First-principles data

formula & symmetry & system & functional & remark & result \\
\hline
Cs4HfSnCl12 & R-3m & -1.5% biaxial strain in the (10-10) plane & LDA & - & E(ε) − E(0) 1.635 meV/atom; direction-averaged in-plane stress σ$_{ip}$ (positive for tension) -0.658 GPa \\
ordered Al$_{0.5}$In$_{0.5}$ & P4/mmm & +3% uniaxial strain along [001] & GGA-PBE & doubtful & E(ε) − E(0) 3.166 meV/atom \\
Sc$_5$InN$_6$ & Cmmm & -3% biaxial strain in the (001) plane, other dimensions held & MACE-MPA-0 (machine-learned potential) & - & E(ε) − E(0) 34.85 meV/atom; direction-averaged in-plane stress σ$_{ip}$ (positive for tension) -17.59 GPa \\
Co$_2$NiCu$_2$ & P3m1 & +1.5% uniaxial strain along [0001] & PET-OMat-S (machine-learned potential) & - & E(ε) − E(0) 1.971 meV/atom; applied uniaxial stress (σ > 0 for tension) 3.742 GPa \\
Cd$_2$Zn$_2$S$_3$Se & P3m1 & +1% uniaxial strain along [0001] & PBE+D4 & - & E(ε) − E(0) 0.591 meV/atom; applied uniaxial stress (σ > 0 for tension) 0.884 GPa \\
Ti5Al2C3 & R-3m & +3% biaxial strain in the (0001) plane, other dimensions held & MACE-MPA-0 (machine-learned potential) & - & E(ε) − E(0) 27.61 meV/atom; direction-averaged in-plane stress σ$_{ip}$ (positive for tension) 10.44 GPa \\
Mg$_3$Cu$_5$ & C222 & +1% uniaxial strain along [001] & PET-MAD-S 1.6 (machine-learned potential) & - & E(ε) − E(0) 0.420 meV/atom; applied uniaxial stress (σ > 0 for tension) 0.946 GPa \\
ordered Sn$_{0.25}$Si$_{0.25}$Ge$_{0.5}$ & P-4m2 & -1% uniaxial strain along [100] & GGA-PBE & - & E(ε) − E(0) 0.781 meV/atom; applied uniaxial stress (σ > 0 for tension) -0.988 GPa \\
Sc$_2$InGaS$_6$ & Cm & -2% biaxial strain in the (001) plane & PET-OMat-S (machine-learned potential) & - & E(ε) − E(0) 4.674 meV/atom; direction-averaged in-plane stress σ$_{ip}$ (positive for tension) -1.708 GPa \\
WMoS$_2$Te$_2$ & P-6m2 & -0.8% biaxial strain in the (10-10) plane & rev-vdW-DF2 & - & E(ε) − E(0) 0.787 meV/atom; direction-averaged in-plane stress σ$_{ip}$ (positive for tension) -0.791 GPa \\
CaSO4 & F-43m & -2% uniaxial strain along [111] & PBEsol+D3(BJ) & - & E(ε) − E(0) 0.486 meV/atom; applied uniaxial stress (σ > 0 for tension) -0.302 GPa \\
Pb$_2$RuTaO$_6$ & P4/mmm & -1% uniaxial strain along [001] & MACE-MPA-0 (machine-learned potential) & - & E(ε) − E(0) 0.755 meV/atom; applied uniaxial stress (σ > 0 for tension) -1.819 GPa \\